{"compound": "Sc3BiSeS5", "space_group": "P21/m, no. 11", "method": "GGA-PBEsol", "average volume per atom [A^3/atom]": 20.8}
{"compound": "CAl4Cl6O", "space_group": "R3m", "system": "at 2 GPa", "method": "HSE06+D3", "computed E_gap [eV]": 3.27}